DFT results

thermal ALD of WSi2 on Si-terminated tetragonal WSi2(112) from W(CH3)6, then SiH4, doses: 10 Pa for 2 s then 100 Pa for 10 s, with 5 s purges; a mean-field microkinetic model on rev-vdW-DF2 (worse than guessing on published processes) (remark: this model missed its lab check; growth from the precursor alone may be false; the model has no sink for the precursor's carbon, so any that stays limits growth; saturation is unsure, as dense layers rebuild the surface; no growth of WSi2, with solid WC favoured; that may be false, as this functional puts deposition too far uphill); net Si gain per ALD cycle at a substrate temperature of 100 °C 0.00 atoms/nm²; net W gain per ALD cycle at a substrate temperature of 100 °C 0.00 atoms/nm²
thermal ALD of TiSi2 on Si-terminated C54-TiSi2(111) from TiCpCl3, then SiH2I2, doses: 10 Pa for 2 s then 100 Pa for 10 s, with 5 s purges; a mean-field microkinetic model on optB88-vdW//rev-vdW-DF2 (worse than guessing on published processes) (remark: this model missed its lab check; the model has no sink for the precursor's carbon, so any that stays limits growth; saturation is unsure, as dense layers rebuild the surface; no growth of TiSi2, with solid SiC favoured; that may be false, as this functional puts deposition too far uphill; not yet steady); net Si gain per ALD cycle at a substrate temperature of 400 °C 0.0082 atoms/nm²; net Ti gain per ALD cycle at a substrate temperature of 400 °C 0.00 atoms/nm²
thermal ALD of TaSi2 on Si-terminated TaSi2(10-12) from Ta(CH3)3Cl2, then Si2H6, doses: 10 Pa for 2 s then 100 Pa for 10 s, with 5 s purges; a mean-field microkinetic model on RPBE//rev-vdW-DF2 (worse than guessing on published processes) (remark: this model missed its lab check; the model has no sink for the precursor's carbon, so any that stays limits growth; saturation is unsure, as dense layers rebuild the surface; no growth of TaSi2; that may be false, as this functional puts deposition too far uphill); net Si gain per ALD cycle at a substrate temperature of 100 °C 0.00 atoms/nm²; net Ta gain per ALD cycle at a substrate temperature of 100 °C 0.00 atoms/nm²; net Si gain per ALD cycle at a substrate temperature of 200 °C 0.00 atoms/nm²; net Ta gain per ALD cycle at a substrate temperature of 200 °C 0.00 atoms/nm²; net Si gain per ALD cycle at a substrate temperature of 300 °C 0.00 atoms/nm²; net Ta gain per ALD cycle at a substrate temperature of 300 °C 0.00 atoms/nm²